| Formula | Space group | System | experiment | Functional | Remark | Result |
|---|---|---|---|---|---|---|
| hexagonal VNiAs (vanadium nickel arsenide) | No. 189 | - | - | PBEsol | - | G<sub>Hill</sub> 82.74 GPa; Hill Young's modulus E<sub>H</sub> 218.3 GPa; elastic stiffness c11 313.4 GPa; elastic stiffness c12 127.9 GPa; elastic stiffness c13 167.3 GPa; elastic stiffness c33 261.7 GPa |
| trigonal ordered MoS<sub>0.75</sub>Se<sub>0.5</sub>Te<sub>0.75</sub> | No. 156 | - | - | r2SCAN+rVV10 | - | volume per atom 21 Å^3/atom |
| AlP | P42/mnm | +3% biaxial strain in the (100) plane | unstrained AlP (zincblende, F-43m): static permittivity 9.8 | PBEsol | doubtful | static relative permittivity 11 |
| BaSrCaB2O6 | Cm | - | - | r2SCAN+D4 | - | effective mass of electrons 0.64 mₑ |